Calculated properties

Crystal, Symmetry, System, Method, Remark, Result
polar orthorhombic (Pca21) ZrO2 with Ge on 6.25% of the cation sites and Sn on 6.25% of the cation sites, -, "stress-free, one quasi-random Zr28Ge2Sn2O64 cell, single domain, axis 1 the long one and 3 along the polarization as counted from fluorite", DFT (PBEsol), not checked against measurements, elastic constant C44 74 GPa; elastic constant C55 44 GPa; elastic constant C66 93 GPa
free-standing (-111) slab of monoclinic (P21/c) Hf0.5Zr0.5O2 with 6 cation layers, -, "Hf and Zr in alternate planes, with 2 H2O taken up on each face, doped with 1 Ge for Hf per 44 Å² cell, dopants in the outermost cation layer at the face with the higher vacuum level before doping", r2SCAN+rVV10, not checked against measurements; includes a lasting rearrangement of the host; sensitive to the arrangement of H; the k-mesh can miss a band edge, ionisation energy (face with the higher vacuum level before doping) 6.15 eV; ionisation energy (face with the lower vacuum level before doping) 6.54 eV; electron affinity (face with the higher vacuum level before doping) 1.80 eV; electron affinity (face with the lower vacuum level before doping) 2.20 eV; calculated band gap (counting any surface states) 4.3 eV
isolated In adatom on Al(100), -, -, r2SCAN+rVV10, this method missed its lab check on metal adatoms, adsorption energy from the free atom (negative if bound) -2.696 eV
the aqueous cleavage of the Si-O bond of SiF3-OAl(OH)3⁻ (a cluster model of a silicate of Al) by HF with H3O⁺, -, "3 further explicit waters, etchant at 1 mol/L, its parts already together, associative path", LC-ωPBE-D3(BJ)/SMD//B3LYP-D4, "this method missed its lab check; the change with temperature is unreliable; the metal has fewer neighbors than in many solids, so may react far more easily than its film; the metal may hold too few waters; forms with a further bridge, which can be much lower, were left out", "log10 of the Eyring rate per bond in s⁻¹ (80 °C, 1 mol/L of preassociated etchant) 6.2"
aqueous cleavage of the Ti-N bond of Ti(OOH)(OH)2-NHTi(OH)3 (a cluster model of titanium nitride in peroxide) by HF, -, "3 further explicit waters, etchant at 1 mol/L, a path on which the metal first binds the new group", PBE0-D3(BJ)/SMD//B3LYP-D4, "this method missed its lab check; includes the metal's uptake of water; the metal may hold too few waters; forms with a further bridge, which can be much lower, were left out", "Gibbs energy of the reactant complex relative to the separated reactants (25 °C) -9.5 kJ/mol; Gibbs energy of the first transition state relative to the separated reactants (Ti-F forms, 25 °C) 12.7 kJ/mol; Gibbs energy of the intermediate relative to the separated reactants (with the bond whole and a new group other than water on the metal, 25 °C) -18.4 kJ/mol; Gibbs energy of the second transition state relative to the separated reactants (Ti-N breaks, 25 °C) -11.1 kJ/mol; Gibbs energy of the product complex relative to the separated reactants (25 °C) -109.8 kJ/mol"
clean Ti(0001), -, "ordered monolayer of the phosphonic acid C4H11O3P (R-PO(OH)2 → RPO3H* + ½ H2, R = butyl), 3.85 molecules per nm², 2 per cell", BEEF-vdW on rev-vdW-DF2 geometries, "this kind of calculation missed its lab check; r2SCAN+rVV10's magnetism here may be an artefact; such changes were mostly too negative; without spin, though the layer may be magnetic", change in work function on coating -1.92 eV
bond-breaking step MoOF4* → MoF4* + oxygen adatom on molybdenum (110) with a preadsorbed CH3 density of 7.1 nm⁻², -, 1.12 nm² cell, harmonic transition-state theory on r2SCAN+rVV10//rev-vdW-DF2, "the same calculation in rev-vdW-DF2 missed its lab check on clean surfaces' barriers; the layer rearranges into a higher form than its reference, and a lower one may exist; may be too fast, as any rise to the separated fragments isn't counted", log10 of the forward rate constant in s⁻¹ (200 °C) 8.4; log10 of the forward rate constant in s⁻¹ (300 °C) 9.1; log10 of the forward rate constant in s⁻¹ (400 °C) 9.6
SiBrI2* scission to SiBrI* + I* on Si-terminated ZrSi2 (021) (axis convention c < a < b), -, -, harmonic transition-state theory on optB88-vdW//rev-vdW-DF2, "the same calculation in rev-vdW-DF2 missed its lab check on barriers; no saddle, as the path falls straight to the products", "log10 of the forward rate constant in s⁻¹ (200 °C) 12.5; log10 of the forward rate constant in s⁻¹ (300 °C) 12.5; log10 of the forward rate constant in s⁻¹ (400 °C) 12.5; log10 of the backward rate constant in s⁻¹ (300 °C, per site at unit coverages) 4.8"
reaction Si2H6* → 2 SiH3* on Si-terminated C54-TiSi2(111) precovered with 3.9 (Cp) per nm², -, 1.82 nm² cell, harmonic transition-state theory on optB88-vdW//rev-vdW-DF2, the same calculation in rev-vdW-DF2 missed its lab check on clean surfaces' barriers; the layer has a lower arrangement that the search missed, "log10 of the forward rate constant in s⁻¹ (200 °C) -4.8; log10 of the forward rate constant in s⁻¹ (300 °C) -2.2; log10 of the forward rate constant in s⁻¹ (400 °C) -0.4; log10 of the reaction probability per collision from the gas (300 °C, if the layer doesn't block it) -13.9"
"hydroxylated α-Al2O3(0001), with 15.3 bridging OH per nm²", -, "reaction O-Ta(NtBu)(NEt2)2* + H2O → O-Ta(NtBu)(NEt2)(OH)* + HNEt2 (co-reactant's ligand exchange; following O-H* + Ta(NtBu)(NEt2)3 → O-Ta(NtBu)(NEt2)2* + HNEt2; the grafted Ta is bonded to one O and two OH of the surface), 1.37 nm² cell", r2SCAN+rVV10, not checked against measurements; includes a rearrangement after desorption, desorption energy of the gaseous product -0.22 eV
a single Au adatom on Ir(111) under 3% of biaxial tension, -, -, transition-state theory on PBEsol with r2SCAN+rVV10's prefactor, not checked against measurements, rate per path of hopping in the easiest direction (25 °C) 7.4e+08 s⁻¹; rate per path of hopping in the easiest direction (100 °C) 3.3e+09 s⁻¹; rate per path of hopping in the easiest direction (250 °C) 1.8e+10 s⁻¹; rate per path of hopping in the easiest direction (400 °C) 4.7e+10 s⁻¹
the gas-phase oxygen transfer Rh(acac) + N2O → RhO(acac) + N2, -, acac: acetylacetonate, transition-state theory with Eckart tunneling on PW6B95-D3(BJ)//ωB97X-D3(BJ), the same calculation in ωB97M-V missed its lab check on rates; a ground state's spin is unsure; a lower saddle may exist; a far lower saddle may exist, "log10 of the rate constant in cm³ molecule⁻¹ s⁻¹ (100 °C, high-pressure limit) -15.0; log10 of the rate constant in cm³ molecule⁻¹ s⁻¹ (200 °C, high-pressure limit) -14.7; log10 of the rate constant in cm³ molecule⁻¹ s⁻¹ (300 °C, high-pressure limit) -14.6; log10 of the rate constant in cm³ molecule⁻¹ s⁻¹ (400 °C, high-pressure limit) -14.4"
adsorbed chlorine atom on freestanding single-layer WS2 (2H phase) under a biaxial tensile strain of 2%, -, -, dielectric-dependent range-separated hybrid r2SCAN, such values missed their lab check, transition level above valence band (+1/0) 0.43 eV; transition level below conduction band (+1/0) 1.99 eV; transition level relative to the vacuum level (+1/0) -5.89 eV; transition level above valence band (0/-1) 1.49 eV; transition level below conduction band (0/-1) 0.93 eV; transition level relative to the vacuum level (0/-1) -4.83 eV
zinc-blende GaP, F-43m, "Cd on Ga's site next to Cd on Ga's site, charge -1, spin 1/2, about C2v symmetry, nucleus: P with 4 Ga at 2.35 to 2.36 Å, 3.74 Å from the atom with the most spin, mean of 4 alike", PBEsol on HSE06 geometries, the isotropic part lacks core polarization; in a test radical the isotropic part was over 25% off the all-electron value, isotropic ³¹P hyperfine coupling a 6.89 MHz; axial ³¹P hyperfine coupling b (A∥ = a + 2b) 7.45 MHz
monoclinic HfO2(010) between Pt(111) electrodes, -, "Hf atom (bonded to 5 O at 1.99 to 2.25 Å, 1 F at 2.11 Å and 1 Pt at 3.20 Å; bonded to the added F; 3.0 Å into the monoclinic HfO2(010) from the electrode's outer plane) at F on O's site (2.4 Å into the monoclinic HfO2(010) from the electrode's outer plane) in a stack", r2SCAN ΔSCF, atoms' shifts narrowly missed their lab check; one small model of the interface; the oxide's binding energies are probably too high, "difference of the Hf 4f binding energy from that of gaseous HfF4 (the solid's counted from the Fermi level, and the gas's from the vacuum level) -8.80 eV"
"In-Ga-Zn oxide (amorphous, 5:1:6 metal atomic ratio)", -, "O atom (bonded to 2 In and 2 Zn; 3.27 Å from the defect) at an O vacancy holding one H (charge +1; as H on metal; the missing O was bonded to 2 In and 2 Zn; nearest metals In at 1.8 Å, In at 2.1 Å, Zn at 2.4 Å, Zn at 2.7 Å and Zn at 2.9 Å)", LAK on r2SCAN geometries, such values missed their lab check; a learned potential made the glass; includes a lasting rearrangement of the glass, quadrupole coupling C_Q of ¹⁷O -1.75 MHz
pristine (100) face of ZrN, -, "ordered monolayer of the phosphonic acid C18H39O3P (R-PO(OH)2 → RPO3H* + ½ H2, R = octadecyl), 4.77 molecules per nm², 1 per cell", rev-vdW-DF2, this kind of calculation missed its lab check; such changes were mostly too negative, change in work function on coating 0.16 eV
HfZrO4, Pc, "C on O's site next to Ta on Hf's site, polar orthorhombic phase, Hf and Zr in alternate (001) planes, charge +3, on the O site with 2 Hf at 2.04 to 2.13 Å and 1 Zr at 2.17 Å, atom: Ta with 6 O at 1.96 to 2.20 Å and 1 C at 2.04 Å, part of the defect", HSE06 ΔSCF on r2SCAN geometries, "such values missed their lab check, which had only other elements; the frozen core may make Ta's shifts 10 to 20% too large", core-level Ta 4f binding-energy shift (relative to Ta on Hf's site at charge +1) -0.74 eV
amorphous oxide of In and Ga in the atomic ratio 2:1, -, "In atom (with a share of the trapped electrons; neighbours O at 2.19, 2.19, 2.20 and 2.23 Å; nearest metal In at 2.77 Å; 4.04 Å from the defect) at interstitial H (charge -1; as a hydroxyl; nearest metals Ga at 2.4 Å, In at 2.7 Å, In at 2.8 Å, Ga at 2.8 Å and In at 3.0 Å)", HSE06 on r2SCAN geometries, "such values missed their lab check, which had only other elements; a learned potential made the glass; it may ionize in a larger cell; metals trap two of the electrons, and in HSE06 such forms are almost never as stable as charge +1", quadrupole coupling C_Q of ¹¹⁵In 199 MHz; field-gradient asymmetry η 0.67
amorphous Ga2O3, -, "O atom (bonded to 3 Ga; 1.44 Å from the defect) at an O vacancy (charge 0; the missing O was bonded to 4 Ga; nearest metals Ga at 2.0 Å, Ga at 2.1 Å, Ga at 2.3 Å, Ga at 2.3 Å and Ga at 3.1 Å)", HSE06 on r2SCAN geometries, such values missed their lab check; a learned potential made the glass, quadrupole coupling C_Q of ¹⁷O 5.29 MHz
gas-phase dissociative ionization e⁻ + MnCp(CO)2(OH2) → MnCp(CO)(OH2)⁺ + CO + 2 e⁻, -, -, r2SCAN-D4//ωB97X-D3(BJ), not checked against measurements, thermochemical threshold energy at 0 K 8.06 eV
reactant complex of the gas-phase protolysis WHCp2I + HI → WCp2I2 + H2, -, singlet, r2SCAN-D4//ωB97X-D3(BJ), not checked against measurements, enthalpy at 298 K relative to the separated reactants -23.8 kJ/mol
CF2CCHCCF adsorbed on Al/Cu-terminated θ-CuAl2(101), -, -, detailed balance with unit sticking on rev-vdW-DF2, this method missed its lab check on binding energies, log10 of the desorption rate constant in s⁻¹ (200 °C) -20.3; log10 of the desorption rate constant in s⁻¹ (300 °C) -13.3; log10 of the desorption rate constant in s⁻¹ (400 °C) -8.3
"In-Ga-Zn oxide (amorphous, 10:1:1 metal atomic ratio)", -, "O atom (bonded to 3 In; 1.71 Å from the defect) at interstitial H (charge -1; as a hydroxyl; nearest metals Ga at 2.5 Å, In at 2.7 Å, In at 2.9 Å, In at 2.9 Å and In at 2.9 Å)", r2SCAN meta-GGA, "such values missed their lab check; a learned potential made the glass; metals trap two of the electrons, and in HSE06 such forms are almost never as stable as charge +1", quadrupole coupling C_Q of ¹⁷O -3.95 MHz; field-gradient asymmetry η 0.59
wurtzite GaN, P63mc, "Zn on Ga's site next to a vacancy of Ga, net spin 2 μB at charge -2 and 1 μB at charge -3, in a metastable form at charge -3", DD-r2SCAN, the pair isn't bound at some charges; such values missed their lab check, emission width at 0 K (hole capture at charge -3) 0.39 eV
amorphous oxide of Ga and Zn in the atomic ratio 1:1, -, "Zn atom (with a share of the trapped electrons; neighbours O at 1.90 and 2.09 Å; nearest metal Zn at 2.62 Å; 1.56 Å from the defect) at an O vacancy (charge 0; the missing O was bonded to 1 Ga and 3 Zn; nearest metals Zn at 1.6 Å, Zn at 1.6 Å, Zn at 1.9 Å, Ga at 2.2 Å and Ga at 3.2 Å)", LAK ΔSCF on r2SCAN geometries, not checked against measurements; a learned potential made the glass, core-level Zn 2p binding-energy shift (relative to its element's mean in the defect-free film) 0.55 eV
intermediate species in the vapor-phase ligand exchange of MoH(O)2Br with BH3 producing MoH2(O)2 and BH2Br, -, "singlet, with both the old and the new bonds", ωB97X-D3(BJ), -, B-Br distance (bond that the reaction forms) 2.12 Å; B-Br Mayer bond order (bond that the reaction forms) 0.76
AlN, -, "Si substituting for Al next to a N vacancy, net spin 1 μB at charge +3 and 0 μB at charge +2, in a metastable form at charge +3", HISS, one charge is never the lowest (negative U); the pair isn't bound at some charges; such values missed their lab check, "relaxation energy (charge +3, from the geometry of charge +2) 1.22 eV; Huang Rhys factor (charge +3, from the geometry of charge +2) 31; effective phonon energy (charge +3, along the +3/+2 configuration coordinate) 35 meV; relaxation energy (charge +2, from the geometry of charge +3) 1.27 eV; Huang Rhys factor (charge +2, from the geometry of charge +3) 30; effective phonon energy (charge +2, along the +3/+2 configuration coordinate) 39 meV"
a Si dangling bond (backed by three C) with N in place of the Si near the interface of Al2O3 on 4H-SiC(0001), -, "0.9 Å into the 4H-SiC from interface 1, the Si face, (0001), of 4H-SiC against Al2O3", HSE06 hybrid DFT, one site in one model; one charge is only metastable; this method missed its lab check, transition level above valence band of 4H-SiC (+2/+1) -0.23 eV; transition level above valence band of 4H-SiC (0/-1) 3.26 eV; transition level above valence band of 4H-SiC (-1/-2) 3.33 eV
complex formed by ReCl5 and SiH3N(CH3)2 in the gas phase before they exchange ligands to produce Re(N(CH3)2)Cl4 and SiH3Cl, -, triplet, ωB97X-D3(BJ), -, Si-Cl distance (bond that the reaction forms) 3.08 Å; Si-Cl Mayer bond order (bond that the reaction forms) 0.09
manganese cluster (n = 2) on a monolayer MoTe2 support, -, -, r2SCAN+rVV10, "this method missed its lab check; reactions weren't searched for, so a lower one may exist", "energy of a form that breaks surface bonds, relative to the lowest intact form -2.39 eV"
surface-hydroxylated m-HfO2(-111) (2.3 OH_t and 2.3 OH_br per nm²), -, "Zn atom (in HOZn; bonded to O, and to 2 O of the surface) of the adsorbed product of the step O-ZnEt* + H2O → O-Zn(OH)* + C2H6 (earlier: ZnEt2 binds at O-H and loses Et as C2H6), coverage 0.76 per nm²", r2SCAN ΔSCF on r2SCAN+rVV10 geometries, not checked against measurements; the product may have lower forms, core-level Zn 2p3/2 binding-energy shift (relative to Zn bonded to 2 C in gaseous ZnEt2) -0.91 eV; initial-state part of the Zn 2p3/2 shift (relative to Zn bonded to 2 C in gaseous ZnEt2) -0.27 eV; final-state (screening) part of the Zn 2p3/2 shift (relative to Zn bonded to 2 C in gaseous ZnEt2) -0.64 eV